Simulation summary

Compound & Symmetry & System & Functional & Result & measured \\
\hline
wurtzite InP & P63mc & (10-10) surface & band alignment in G0W0 (on r2SCAN's bands) & quasiparticle ionisation energy (IE) from G_0W_0 5.95 eV; G0W0 electron affinity of the most stable surface 4.43 eV & InP (phase not stated): ionisation energy = 5.69 eV (photothreshold); InP (zinc blende, F-43m): electron affinity = 4.38 eV (300 K) \\
As4 Cd1 In2 Si1 & I$\bar{4}$2m, #121 & (101) slab & r2SCAN+rVV10 & surface energy 0.87 J/m² & - \\